{"compound": "amorphous B63H30N7 at 1.746 g/cm³", "method": "r2SCAN+rVV10", "remark": "a learned potential made the glass", "hydrostatic pressure [GPa]": 2.2}
{"compound": "50.5La2O3–25.7Ta2O5–14.3Al2O3–9.5HfO2 glass (mol%)", "method": "r2SCAN+rVV10", "remark": "a learned potential made the glass", "electronic dielectric constant": 3.97, "ε(0)": 21.0}